Simulation summary

We ran ωB97M-V/SMD//B3LYP-D4 on the aqueous cleavage of the B-O bond of B(OH)2-OSi(OH)3 (a cluster model of borosilicate glass) by acid hydrolysis with H3O⁺ (4 further explicit waters, etchant at 1 mol/L, associative path) (remark: this method missed its lab check; probably too high, as the hydronium must stay beside the bond) and found that its Gibbs energy of the reactant complex relative to the separated reactants (25 °C) is 28.4 kJ/mol, its Gibbs energy of the first transition state relative to the separated reactants (B-O forms, 25 °C) is 56.9 kJ/mol, its Gibbs energy of the first intermediate relative to the separated reactants (adduct, 25 °C) is 45.3 kJ/mol, its Gibbs energy of the second intermediate relative to the separated reactants (adduct, 25 °C) is 61.8 kJ/mol, its Gibbs energy of the third transition state relative to the separated reactants (B-O breaks and H transfer, 25 °C) is 63.4 kJ/mol and its Gibbs energy of the product complex relative to the separated reactants (25 °C) is 30.9 kJ/mol.

When the aqueous cleavage of the Zr-O bond of Zr(OSiH3)2(OH)-OSiH3 (a cluster model of a silicate of Zr) by HCl (3 further explicit waters, etchant at 1 mol/L, its parts already together, an alternative to the lowest path found, a path on which the metal first binds the new group) is calculated with r2SCAN-D4/SMD//B3LYP-D4 (remark: this method missed its lab check; the metal has fewer neighbors than in many solids, so may react far more easily than its film; the metal may hold too few waters; ωB97M-V's barriers on metals are below measured ones; forms with a further bridge, which can be much lower, were left out), the Gibbs energy barrier at 25 °C (largest rise from the reactants or any minimum reached first) is 94.9 kJ/mol.

We ran binary-encounter-Bethe (BEB) theory on Hartree-Fock orbitals with an ωB97M-V threshold on gaseous CdO (name: cadmium monoxide) (remark: this method missed its lab check; spin-contaminated) and found that its peak total electron-impact ionization cross section is 5.64 Å².

When Os migration by the vacancy mechanism in Ta2C (space group P-3m1) (on Ta's site, paired with a vacancy of Ta) is calculated with optB86b-vdW on r2SCAN geometries (remark: not checked against measurements), the solute-vacancy binding energy (positive if they attract) is 0.38 eV.

When the aqueous cleavage of the Si-C bond of Si(OH)3-CH2F (a cluster model of a low-k film, as made or after a plasma) by OH⁻ (3 further explicit waters, etchant at 1 mol/L, associative path) is calculated with LC-ωPBE-D3(BJ)/SMD//B3LYP-D4 (remark: this method missed its lab check), the Gibbs energy of the reactant complex relative to the separated reactants (25 °C) is -7.2 kJ/mol, the Gibbs energy of the first transition state relative to the separated reactants (Si-O forms, 25 °C) is 41.2 kJ/mol, the Gibbs energy of the intermediate relative to the separated reactants (adduct, 25 °C) is 12.2 kJ/mol, the Gibbs energy of the second transition state relative to the separated reactants (Si-C breaks and H transfer, 25 °C) is 106.7 kJ/mol and the Gibbs energy of the product complex relative to the separated reactants (25 °C) is -108.1 kJ/mol.

We ran DD-PBE0 on HSE06 geometries on the H_i–Mg_Ti complex in rutile (TiO2) (charge 0, spin 1/2, about C1 symmetry, nucleus: O with 3 Ti at 1.93 to 1.99 Å, 2.72 Å from the atom with the most spin) (remark: this charge is never the stable one) and found that its isotropic ¹⁷O hyperfine coupling a is -7.24 MHz, its axial ¹⁷O hyperfine coupling b (A∥ = a + 2b) is -6.62 MHz, its quadrupole coupling eQVzz/h of ¹⁷O is 1.61 MHz and its net spin on the atom (in its Voronoi cell) is 0.038 electrons.

When the ligand transfer F* + BBr3 → Br* + BFBr2, which hands Br to a top In atom (originally bonded to 6 F) on InF3(01-12) (1.17 nm² cell) is calculated with r2SCAN+rVV10 (remark: this method missed its lab check on barriers; no saddle was found), the activation barrier (from the adsorbed state) is 0.43 eV.

When the removal of one surface atom as WO2F2(g) on initially bare m-WO3(001) after adsorption of 1.8 HF/nm² (A = 1.08 nm² per surface cell) is calculated with rev-vdW-DF2//r2SCAN+rVV10 (remark: not checked against measurements; an upper bound), the removal energy (at the easiest site found, with any ligands taken from the surface) is 4.05 eV.

When the band of the bend of OH bonded to Zr (mixed with the torsion of OH bonded to Si; one mode per cell) at the reacting site after the step Zr-O-H* + HfCl4 → Zr-O-HfCl3* + HCl (earlier: ZrCl4 binds at O-H and loses Cl as HCl, then H2O replaces the grafted group's Cl with OH, releasing HCl (three times)) on hydroxylated α-cristobalite SiO2(101) (single silanols, 4.9 OH/nm²) (A_cell = 1.6 nm²) is calculated with rev-vdW-DF2 (remark: not checked against measurements; the product may have lower forms), the infrared intensity (per cell, field normal to the surface) is 1.6 km/mol.

We ran ωB97M-V//ωB97X-D3(BJ) on the gas-phase protolysis BI2CH3 + HI → BI3 + CH4 and found that its Eckart tunneling factor at the highest transition state (100 °C) is 1.7, its Eckart tunneling factor at the highest transition state (200 °C) is 1.4, its Eckart tunneling factor at the highest transition state (300 °C) is 1.2 and its Eckart tunneling factor at the highest transition state (400 °C) is 1.2.

We ran DFT (r2SCAN) on an O atom (bonded to 3 Ga at 1.88 to 1.94 Å) in In-Ga-O in the amorphous phase (In:Ga at. ratio 1:5) (defect-free, melt-quenched sample 5) (remark: such values missed their lab check; a learned potential made the glass) and found that its quadrupole coupling C_Q of ¹⁷O is 6.17 MHz and its field-gradient asymmetry η is 0.17.

We ran r2SCAN+rVV10 on an α-In2Se3-type monolayer of Al2Se3 in its polar form (the polar form is taken with its fourfold metal below and sixfold above, in an applied vertical field D/ε0, positive upward, atoms held fixed, steps are vacuum above minus below, without the applied field's own drop) (remark: not checked against measurements) and found that its electrostatic potential step at -2 V/nm is -3513.4 mV, its electrostatic potential step at -1 V/nm is -2730.9 mV, its electrostatic potential step at -0.4 V/nm is -2261.4 mV, its electrostatic potential step at 0 V/nm is -1948.2 mV, its electrostatic potential step at 0.4 V/nm is -1635.0 mV and its electrostatic potential step at 1 V/nm is -1164.8 mV.